Crystal, Symmetry, Case, Functional, Remark, Result
monoclinic Sr2Sb2O2Te3, No. 12, -, HSE06, -, calculated energy gap 0.70 eV
Na3LiB4C4, P-6m2, -, GAM, doubtful: the gap is so narrow that the bands may be inverted, hole eff. mass (directional harmonic avg.) 0.380 m0
tetragonal CoPdP, No. 129, "Mn dopant on a Co site (MnCo), substitution level 1/8", HSE06, -, density of electronic states g(E) within roughly 0.4 eV on either side of the Fermi level 0.231 states/eV per atom
trigonal W3MoSe2Te6, No. 156, -, r²SCAN+rVV10, -, unit-cell edge length a 3.480 angstrom; unit cell dimension c 28.00 angstrom
cubic TaCo2, No. 227, -, PET-OMat-S (machine-learned potential), -, formation energy from the elements -0.23 eV per atom
LaNi3Cu2, P6/mmm, -, r2SCAN, -, unit-cell edge length a 5.049 angstrom; unit cell dimension c 3.927 angstrom
NiAs-type TiSe, -, "Zn dopant on a Ti site (ZnTi), substitution level 1/18", HSE06, -, density of electronic states g(E) within roughly 0.4 eV on either side of the Fermi level 0.444 states/eV per atom
WMo2Se4Te2, -, sheet, PBEsol, -, calculated max. energy gap near E_F 1.447 eV; calculated energy of the lowest unoccupied state relative to the highest occupied state 1.447 eV
triclinic CoNi2B, No. 1, -, PBEsol, "doubtful: the cells may differ in a second way, such as a distortion that only some of them made, so their differences needn't come from the stated change", formation energy from the elements -0.21 eV per atom
Ti2GaN MAX phase, -, "Al dopant on a Ga site (AlGa), substitution level 1/8", r²SCAN+rVV10, -, substitution energy 0.21 eV
hexagonal Sc2Cu3Al, No. 194, "neutral Al antisite on the Sc site (AlSc), 36-atom supercell, elemental reference states", BEEF-vdW, doubtful: it includes the strain energy of another functional's geometry, energy of formation 0.08 eV
hexagonal FePt2, No. 194, "(10-10) surface plane, 14.9 Å thick film", SevenNet-l3i5 (machine-learned potential), -, surface formation energy 1.98 J/m²